DFT results

At the MACE-MPA-0 (machine-learned potential) level, tetragonal Fe2LaC2 (space group I4/mmm) shows a polycrystalline shear modulus in the Voigt-Reuss-Hill approximation of 56.52 GPa, a Hill Young's modulus E_H of 150.0 GPa, a single-crystal elastic constant C11 of 277.0 GPa, a single-crystal elastic constant C12 of 53.01 GPa, a single-crystal elastic constant C13 of 112.0 GPa and a single-crystal elastic constant C33 of 195.0 GPa.